First-principles data

* hexagonal ReB₃ (P6̄m2, #187): DFT (r2SCAN) net magnetic moment μ 0.0 Bohr magnetons per atom